## a-Si3N4 with 4.3 NH2/nm² and 4.3 NH/nm², reaction Ru(tmm)(CO)3 → Ru(tmm)(CO)2* + CO (Ru(tmm)(CO)3 = tricarbonyl(trimethylenemethane)ruthenium) at a full inhibitor layer of benzoic acid (bound by PhCOOH + NH2* → C7H5O2* + NH3; 4.3 per nm²), A = 1.16 nm², P = 10 Pa
transition-state theory on rev-vdW-DF2//r2SCAN+rVV10 results
remark: not checked against measurements; from a constrained structure, not a true saddle; its edge-sharing tetrahedra may be unusually reactive; one patch of a glass that a learned potential made; the slab has a lower form; with estimated vibrations
base-10 logarithm of the unimolecular rate constant from the adsorbed state in s⁻¹ at 250 °C: -37.2

## amorphous SiO2 with 4.1×10¹⁴ OH/cm², reaction O-H* + MoCp2H2 → O-MoH(C5H5)2* + H2 (MoCp2H2 = bis(cyclopentadienyl)dihydridomolybdenum) at a full inhibitor layer of (dimethylamino)trimethylsilane (bound by SiMe3(NMe2) + H* → SiC3H9* + C2H7N; 2.8 per nm²), A = 1.45 nm², P = 10 Pa
transition-state theory on rev-vdW-DF2//r2SCAN+rVV10 results
remark: not checked against measurements; from a constrained structure, not a true saddle; one patch of a glass that a learned potential made; the slab has a lower form; with estimated vibrations
base-10 logarithm of the unimolecular rate constant from the adsorbed state in s⁻¹ at 250 °C: -22.3